| Crystal | System | Method | Remark | Result |
|---|---|---|---|---|
| perovskite CaTiO3 | (001) film clamped to the lattice of SrRuO3, space group Pmn21, pseudocubic axes a ≤ b | PBEsol on r2SCAN+rVV10 geometries | this method missed its lab check | a-axis high-frequency permittivity ε$_{∞}$ 5.64; high-frequency dielectric constant along b 5.64; ε$_{∞}$ along c 6.02 |
| the aqueous cleavage of the Si-Si bond of Si(SiH3)(OH)2-SiH3 (a cluster model of silicon) by F⁻ with NH4⁺ | 3 further explicit waters, etchant at 1 mol/L, its parts already together, associative path | ωB97M-V/SMD//B3LYP-D4 | this method missed its lab check | ΔG of the product complex vs. separated reactants (25 °C) -92.4 kJ/mol |
| amorphous Al2O3 on amorphous In3GaZn2O8 | Ga atom (bonded to 4 O at 1.81 to 1.90 Å; 4.3 Å into the amorphous In3GaZn2O8 from the interface) in a stack | PBEsol ΔSCF on HSE06 geometries | atoms' shifts narrowly missed their lab check; one small model of the interface | Ga 2p core-level shift with respect to the mean binding energy in the a-In$_{3}$GaZn$_{2}$O$_{8}$ interior 0.18 eV; initial-state contribution to the Ga 2p core-level shift relative to the mean line inside the amorphous In$_{3}$GaZn$_{2}$O$_{8}$ 0.17 eV; final-state contribution to the Ga 2p core-level shift relative to the mean line inside the amorphous In$_{3}$GaZn$_{2}$O$_{8}$ 0.01 eV |
| gas-phase dissociation Se(OMe) → Se + OCH3 | - | B2GP-PLYP-D3(BJ)//ωB97X-D3(BJ) | not checked against measurements | bond cleavage energy at 0 K 2.36 eV |